Calculated properties

crystal & system & method & remark & result \\
\hline
amorphous phase of In-Ga-Zn-O with 1:2:1 cation stoichiometry & interstitial H (charge 0; as H on metal; nearest metals Zn at 1.8 Å, Ga at 2.5 Å, Ga at 2.9 Å, Ga at 3.0 Å and Ga at 3.1 Å) & HSE06 on r2SCAN geometries & not checked against measurements; a learned potential made the glass; this form is never the stable one in HSE06 & standard deviation of the whole ESR pattern from In, Ga and H hyperfine splittings 21.2 mT; standard deviation of the whole ESR pattern from In, Ga and H hyperfine splittings (without the nucleus that adds most) 3.2 mT; participation ratio of the spin (as a share of a cell of about 170 atoms) 0.024 \\
interstitial H in amorphous Ga-Zn oxide (Ga:Zn = 1:5) & mean over O sites bonded to 1 Ga + 3 Zn & r2SCAN & a learned potential made the glass; not checked against measurements & energy relative to the average O site (charge +1) 0.16 eV \\